{"formula": "AlGa2P2As", "sg": "P3m1, no. 156", "xc": "mBJ", "CBM effective mass [m_0]": 0.19}
{"formula": "scandium(III) selenide (Sc2Se3)", "sg": "Pnma, no. 62", "case": "(100) in-plane biaxial strain of +1%", "xc": "r²SCAN", "CBM effective mass [m_0]": 0.62}
{"formula": "CaF2-type cobalt disilicide", "case": "(001) in-plane biaxial strain of +3%", "xc": "GGA-PBEsol", "ρ [g/cc]": 4.927, "average nearest-neighbor distance ⟨d_NN⟩ [Å]": 2.329, "d_min(Si–first shell) [Å]": 2.329, "distance from silicon to the furthest atom in its first coordination sphere [Å]": 2.329, "relative change in the (001) interplanar spacing [%]": -3.212, "measured": "unstrained CoSi2 (Fm-3m): density = 4.9 g/cm³ (300 K)"}
{"formula": "aluminum nitride (AlN)", "sg": "F-43m, no. 216", "case": "+1.5% [111] uniaxial strain", "xc": "B3PW91", "computed energy band gap [eV]": 4.90, "measured": "unstrained AlN (zinc blende, F-43m): band gap = 5.34 eV (indirect)"}
{"formula": "ordered CdZr0.5Ti0.5O3", "sg": "P4/mmm, no. 123", "xc": "rSCAN", "remark": "doubtful", "density of states within about 0.2 eV of the Fermi energy [states/eV per atom]": 0.013}
{"formula": "Mg2PbSeTe2", "sg": "Cm, no. 8", "xc": "GGA-PBEsol", "remark": "without LO-TO splitting", "highest phonon wavenumber at q = 0 (without LO–TO splitting) [1/cm]": 282}
{"formula": "intermetallic RhCuAl4", "sg": "I422, no. 97", "case": "-1% [110] uniaxial strain", "xc": "AM05", "computed energy band gap [eV]": 0.00}
{"formula": "cesium potassium manganese fluoride (CsK2MnF5)", "sg": "P4/mbm, no. 127", "xc": "PBE+U", "maximum local spin moment [μ_B]": 4.600}